Calculated properties

HfO2(001) (monoclinic, hydroxylated, bridging OH at 7.6 nm⁻²), F atom (bonded to 2 Hf of the surface) of reacted XeF2 (split into Xe (with no bond to the surface) and 2 × F (on Hf)), coverage 0.95 per nm² / r²SCAN ΔSCF on r²SCAN+rVV10 geometries (remark: not checked against measurements; other products may be lower) / core-level F 1s binding-energy shift (relative to F bonded to Xe in gaseous XeF2) -0.88 eV / initial-state part of the F 1s shift (relative to F bonded to Xe in gaseous XeF2) 0.06 eV / final-state (screening) part of the F 1s shift (relative to F bonded to Xe in gaseous XeF2) -0.94 eV